DFT results

We ran LAK on r2SCAN geometries on R3m InGaZnO4 with 25% of the In atoms replaced by Nb (3.1×10²¹ cm⁻³) (crystal with Ga and Zn in separate layers, periodic array of neutral dopants, at the undoped r2SCAN lattice, site symmetry 3m, no spin-orbit coupling) (remark: not checked against measurements; another form is close in energy, and other methods may prefer it; its carriers are neither clearly free nor bound) and found that its mean energy of the minority-spin Nb d level in the conduction band (above the valence band edge) is 4.99 eV, its bottom of the minority-spin Nb d level in the conduction band (above the valence band edge) is 4.44 eV, its top of the minority-spin Nb d level in the conduction band (above the valence band edge) is 5.78 eV, its filling of the minority-spin CB level with Nb d character is 0.0 % and its share on Nb of the minority-spin Nb d level in the conduction band is 61 %.